Simulation summary

We ran r2SCAN on the Y-Ru-Ga compound YRuGa<sub>5</sub> in P4/mmm and found that its resistivity times mean free path along worst axis is 19.2 ×10⁻¹⁶ Ω m².

We ran r2SCAN on the indium chromium zirconium sulfide InCrZrS<sub>3</sub> in Cmcm and found that its resistivity times mean free path along worst axis is 174 ×10⁻¹⁶ Ω m².